DFT results

tetragonal Cs2CuAsBr6 (space group P4/mmm), at 3 GPa / PET-OMat-S (machine-learned potential) / volume 29.2 Å³/atom